Simulation summary

[revTPSS] AlAs3Ga3Sb [R3m] (remark: doubtful: it includes the strain energy of another functional's geometry): formation energy = -0.25 eV/atom